{"formula": "ordered ZnTe0.75Se0.25", "sg": "Amm2, orthorhombic", "xc": "r2SCAN", "atomic volume [Å³/atom]": 28}
{"formula": "Mo4Ta2W3", "sg": "P-3m1, trigonal", "xc": "PBEsol+DMFT", "computed energy band gap [eV]": 0.0}